DFT results

Task: estimate the r2SCAN+rVV10 result for monoclinic C₆H₄AgNO₂ in No. 14.
Answer: field gradient Vzz (Ag) -15.7 ×10²¹ V/m², field gradient's asymmetry (Ag) 0.84, field gradient Vzz (N) -6.42 ×10²¹ V/m², field gradient's asymmetry (N) 0.24, quadrupole coupling size (N) 3.17 MHz and highest NQR line (N) 2.57 MHz

Q: What does r²SCAN give for orthorhombic Y₃Zn₂Al₃ in No. 63?
A: The bulk modulus is 74 GPa.